DFT results

PBEsol ΔSCF on r2SCAN+rVV10 geometries run on TiN(111), with a full layer of NH in the places of the next N, Zr atom (in C6H18N3Zr; bonded to 3 N, and to 3 N of the surface) of the adsorbed product of the step N-H* + Zr(NMe2)4 → N-Zr(NMe2)3* + HNMe2, coverage 1.08 per nm² (remark: its lab check passed, but had no case like this; an idealized termination; its calibration, in a metal, may not carry over; the product may have lower forms; less sure for a transition metal in a compound) finished: Zr 3d5/2 core-level binding energy relative to EF (calibrated against one experimental peak) = 180.33 eV
LAK on r2SCAN geometries run on a-GaZnO (Ga:Zn = 1:1), O atom (bonded to 3 Ga and 1 Zn at 1.90 to 2.33 Å), quenched structure 8, no defects (remark: such values missed their lab check; a learned potential made the glass) finished: ¹⁷O quadrupolar coupling constant C_Q = -2.78 MHz
harmonic transition-state theory on rev-vdW-DF2 run on SiHI* → SiI* + H* on Co/Si-terminated CoSi2(110) (remark: this method missed its lab check on barriers) finished: log10 k_fwd (s⁻¹) at 200 °C = 10.0, log10 k_fwd (s⁻¹) at 300 °C = 10.5, log10 k_fwd (s⁻¹) at 400 °C = 10.9, 300 °C reverse rate constant per site at unit coverages, log10(k/s⁻¹) = 7.2
r²SCAN run on a-GaZnO (Ga:Zn = 1:5), Zn atom (bonded to 4 O; 3.56 Å from the defect) at an O vacancy with one H 2.4 Å away (charge -1; as H on metal; the missing O was bonded to 4 Zn; the metals nearest to the vacant site are Zn at 1.6 Å, Zn at 1.6 Å, Zn at 1.8 Å, Zn at 2.3 Å and Zn at 3.2 Å) (remark: not checked against measurements; a learned potential made the glass; the structure isn't a minimum in HSE06; it may ionize in a larger cell; metals trap two of the electrons, and in HSE06 such forms are almost never as stable as charge +1; without the cell's charged background, about 0.2 eV higher per unit of positive charge; with the core hole its sign may differ) finished: initial-state ΔBE(Zn 1s) vs. the Zn mean in the defect-free film = 0.12 eV, initial-state ΔBE(Zn 1s) vs. the same atom without the defect = -0.01 eV